Simulation summary

* RuWO5 [#38]: r2SCAN-L DOS near EF (about ±0.4 eV) 0.259 states/eV per atom
* La4Pt [#87], Ag_{Pt} defect, 1 out of 5: PBEsol DOS near EF (about ±0.4 eV) 1.290 states/eV per atom
* YRu2Ga2B [#123], Cu_{Ru} defect, 1 out of 8: HSE06 DOS near EF (about ±0.4 eV) 0.294 states/eV per atom
* Pt6Pd4Si5 [#5], Co_{Pt} defect (site 5 of 6), 1 out of 12: HSE03 DOS near EF (about ±0.4 eV) 0.285 states/eV per atom
* La4SbSe3 [#47]: LDA DOS near EF (about ±0.4 eV) 0.505 states/eV per atom
* CaPdIn4 [P21/m]: OFR2 DOS near EF (about ±0.4 eV) 0.360 states/eV per atom
* HfTa3C2As2 [#156], Pb_{As} defect (next to 3 Hf and 3 Ta), 1 out of 8: HSE06 DOS near EF (about ±0.4 eV) 0.216 states/eV per atom
* SrCaGaSi [#38], La_{Ca} defect, 1 out of 7: r2SCAN+SOC DOS near EF (about ±0.4 eV) 0.374 states/eV per atom
* HfZrCS [P63mc], neutral Zr interstitial, 32-atom cell: MS-PBEl DOS near EF (about ±0.4 eV) 0.305 states/eV per atom
* WAl3 [#139]: PBEsol DOS near EF (about ±0.4 eV) 0.657 states/eV per atom
* RuSn2 [#140], Ag_{Ru} defect, 1 out of 8: r²SCAN DOS near EF (about ±0.4 eV) 0.489 states/eV per atom
* Ni8CrIn7 [#227], pair in the far arrangement: PBEsol DOS near EF (about ±0.4 eV) 0.571 states/eV per atom, spin polarization around the Fermi energy 2.87 %, total spin magnetic moment of the cell 8.306 μB, highest spin magnetic moment among all atomic sites 3.219 μB
* Pt3In2 [#194], Rh_{Pt} defect, 1 out of 24: HSE06 DOS near EF (about ±0.4 eV) 0.203 states/eV per atom
* Rh5Co7 [#156], Ir_{Co} defect (site 1 of 7), doped with 14.3% iridium: PBEsol DOS near EF (about ±0.4 eV) 1.223 states/eV per atom, spin polarization around the Fermi energy -7.61 %, total spin magnetic moment of the cell 11.19 μB, highest spin magnetic moment among all atomic sites 1.808 μB
* TaZn2 [#194]: r²SCAN (remark: doubtful: the average over energy may be far from the value at the Fermi level itself, and can even change the other way) DOS near EF (about ±0.4 eV) 0.531 states/eV per atom
* Ni7Ge4 [#187], neutral V_{Ni} defect (site 1 of 4), cell size N_atoms = 33: LDA DOS near EF (about ±0.4 eV) 0.544 states/eV per atom
* Pd13Cu3 [Amm2], Pt substituting for Pd (site 3 of 7), 1 in 26: r²SCAN DOS near EF (about ±0.4 eV) 1.364 states/eV per atom
* RuPb2 [P4/mmm]: HSE06 DOS near EF (about ±0.4 eV) 0.738 states/eV per atom
* Hf2TiRh2NiAl3 [#38], neutral Al_{Rh} defect, cell size N_atoms = 27: PBEsol DOS near EF (about ±0.4 eV) 0.464 states/eV per atom
* Cu6InO8Cl [#225], neutral V_{O} defect, cell size N_atoms = 32: PBEsol DOS near EF (about ±0.4 eV) 0.477 states/eV per atom
* Ir4PtAl5 [#123]: r2SCAN+SOC DOS near EF (about ±0.4 eV) 0.201 states/eV per atom
* Ta3Ru [P4/mmm]: LAK DOS near EF (about ±0.4 eV) 0.470 states/eV per atom
* FePt2Ni [#123], Cd_{Fe} defect, 1 out of 8: HSE06 DOS near EF (about ±0.4 eV) 0.260 states/eV per atom, spin polarization around the Fermi energy -28.80 %, total spin magnetic moment of the cell 39.41 μB, highest spin magnetic moment among all atomic sites 3.751 μB
* ZrCuGe [#62], Hf_{Zr} defect, 1 out of 8: r2SCAN+SOC DOS near EF (about ±0.4 eV) 0.404 states/eV per atom